Calculated properties

cubic IrMo3N (Pm-3m), with the lattice vectors of Cr3IrN by GGA-PBEsol -> density of states within about 0.2 eV of the Fermi level 0.658 states/eV per atom, shear modulus (Hill average) 344.4 GPa, Young's modulus (Hill average) 897.3 GPa, elastic constant C11 1414 GPa, elastic constant C12 429.7 GPa, elastic constant C44 270.4 GPa
trigonal TiMo2S6 (P-31m) by r2SCAN meta-GGA -> density of states within about 0.2 eV of the Fermi level 0.471 states/eV per atom
LiCuN (Pmn21) by DFT-LDA -> density of states within about 0.2 eV of the Fermi level 0.460 states/eV per atom
orthorhombic Ca2TeSeS2 (Pmm2) by rev-vdW-DF2 -> density of states within about 0.2 eV of the Fermi level 0.336 states/eV per atom
tetragonal InPt2Sc3 (P4/mmm) by revTPSS -> density of states within about 0.2 eV of the Fermi level 0.677 states/eV per atom
tetragonal IrErSi3 (I4mm), uniaxially strained by +1.6% along [001] by PBEsol+SOC -> density of states within about 0.2 eV of the Fermi level 1.360 states/eV per atom, largest spin moment on one atom 2.349 μB, largest orbital moment on one atom, in size 3.586 μB
Nb4AlGeC2 (P-6m2) by GGA-PBEsol -> density of states within about 0.2 eV of the Fermi level 0.374 states/eV per atom, shear modulus (Hill average) 108.5 GPa, Young's modulus (Hill average) 274.0 GPa, elastic constant C11 306.9 GPa, elastic constant C12 115.7 GPa, elastic constant C13 151.6 GPa
epsilon-Fe2N-type tungsten semicarbide, +1.6% strain along the [0001] axis, no transverse cell relaxation by TASK -> density of states within about 0.2 eV of the Fermi level 0.538 states/eV per atom
orthorhombic Pd3Ta (Pmmn), with the lattice vectors of TaNi3 by r2SCAN meta-GGA -> density of states within about 0.2 eV of the Fermi level 0.394 states/eV per atom, shear modulus (Hill average) 187.2 GPa, Young's modulus (Hill average) 511.8 GPa, Poisson's ratio (Hill average) 0.367, longitudinal speed of sound in a polycrystal 7.171 km/s, transverse speed of sound in a polycrystal 3.287 km/s
Ru2PtNiAl4 (P4mm), on the lattice of Ru2CoNiAl4 by mBEEF -> density of states within about 0.2 eV of the Fermi level 0.335 states/eV per atom
orthorhombic Ag4Pd3Mn (Immm) by r2SCAN meta-GGA -> density of states within about 0.2 eV of the Fermi level 0.294 states/eV per atom, spin polarisation near the Fermi level -12.98 %, largest spin moment on one atom 4.247 μB
tetragonal Ga2Ni5Mn (I4/mmm) by PBEsol+SOC (remark: not the ground state) -> density of states within about 0.2 eV of the Fermi level 0.701 states/eV per atom, largest spin moment on one atom 3.392 μB, largest orbital moment on one atom, in size 0.030 μB
Ni5SnS2 (I4/mmm), on the lattice of Ni5GeS2 by r2SCAN+rVV10 -> density of states within about 0.2 eV of the Fermi level 0.546 states/eV per atom
rhombohedral ZnCu2AgSc4 (R-3m) by GGA-PBEsol -> density of states within about 0.2 eV of the Fermi level 0.772 states/eV per atom, shear modulus (Hill average) 39.05 GPa, Young's modulus (Hill average) 102.7 GPa, elastic constant C11 155.0 GPa, elastic constant C12 66.96 GPa, elastic constant C13 57.59 GPa
Mo4AuGeC2 (P-6m2), -2.4% uniaxial strain along [11-20] by r2SCAN meta-GGA -> density of states within about 0.2 eV of the Fermi level 0.541 states/eV per atom, energy relative to the unstrained cell 5.571 meV/atom, uniaxial stress, positive in tension -5.675 GPa
Ti6CdSn (Pmm2), on the lattice of Ti6InSn by vdW-DF-C09 -> density of states within about 0.2 eV of the Fermi level 0.980 states/eV per atom
BaSrMg2In6 (C222), -3% biaxial strain in the (001) plane by AM05 -> density of states within about 0.2 eV of the Fermi level 0.329 states/eV per atom
orthorhombic Sn3Mg4 (Immm), at a pressure of 0.5 GPa by HSE06 hybrid DFT -> density of states within about 0.2 eV of the Fermi level 0.317 states/eV per atom
orthorhombic SnCu2Te3 (Imm2) by optB88-vdW -> density of states within about 0.2 eV of the Fermi level 0.216 states/eV per atom
orthorhombic CuTbC2 (Amm2) by HSE06 hybrid DFT -> density of states within about 0.2 eV of the Fermi level 0.163 states/eV per atom, spin polarisation near the Fermi level 3.25 %, largest spin moment on one atom 6.030 μB
monoclinic Sn4CuPd2 (C2/m) by optPBE-vdW -> density of states within about 0.2 eV of the Fermi level 0.367 states/eV per atom
monoclinic Al5NiRu4 (C2/m) by TM -> density of states within about 0.2 eV of the Fermi level 0.485 states/eV per atom
tetragonal MoW4Ta5 (P4/mmm), uniaxially strained by +3% along [110] by optB88-vdW -> density of states within about 0.2 eV of the Fermi level 0.656 states/eV per atom
monoclinic Sn2VSe6 (C2/m), +3% strain along the [010] axis, no transverse cell relaxation by MS-PBEl -> density of states within about 0.2 eV of the Fermi level 0.247 states/eV per atom, spin polarisation near the Fermi level 66.37 %, largest spin moment on one atom 1.395 μB
cubic MgCu3 (Pm-3m) by WC -> density of states within about 0.2 eV of the Fermi level 0.311 states/eV per atom
cubic NiFe7 (Fm-3m) by OFR2 (remark: not the ground state) -> density of states within about 0.2 eV of the Fermi level 1.113 states/eV per atom, spin polarisation near the Fermi level -74.04 %, largest spin moment on one atom 2.657 μB
tetragonal AlRh2W (P4/mmm), (100) plane strained biaxially by -1% by GGA-PBEsol -> density of states within about 0.2 eV of the Fermi level 0.300 states/eV per atom, mean Fermi velocity 6.156 10⁵ m/s, energy relative to the unstrained cell 4.651 meV/atom, mean in-plane stress, positive in tension -5.437 GPa
Hg2ZnS2Se (I4mm), on the lattice of Cd2ZnS2Se by r2SCAN meta-GGA -> density of states within about 0.2 eV of the Fermi level 0.329 states/eV per atom
tetragonal NiRh4Sr2P3 (P-4m2), (100) plane strained biaxially by +2%, remaining dimensions unchanged by GGA-PBEsol -> density of states within about 0.2 eV of the Fermi level 0.770 states/eV per atom, spin polarisation near the Fermi level 0.06 %, largest spin moment on one atom 0.322 μB, mean in-plane stress, positive in tension 5.868 GPa
CuMoFe2Pt4 (P4/mmm), +1.5% biaxial strain in the (001) plane by HSE06 hybrid DFT -> density of states within about 0.2 eV of the Fermi level 0.407 states/eV per atom, spin polarisation near the Fermi level -21.07 %, largest spin moment on one atom 3.555 μB, energy relative to the unstrained cell 7.277 meV/atom, mean in-plane stress, positive in tension 4.903 GPa
cubic ZnCoIrTa (F-43m) by GGA-PBEsol -> density of states within about 0.2 eV of the Fermi level 0.458 states/eV per atom, mean Fermi velocity 3.208 10⁵ m/s, spin polarisation near the Fermi level 38.84 %, shear modulus (Hill average) 67.88 GPa, Young's modulus (Hill average) 186.4 GPa, elastic constant C11 282.4 GPa
tetragonal Pt3ZrSr2Sb4 (P-4m2), (001) plane strained biaxially by +2.4%, remaining dimensions unchanged by r2SCAN meta-GGA -> density of states within about 0.2 eV of the Fermi level 0.425 states/eV per atom, mean in-plane stress, positive in tension 3.994 GPa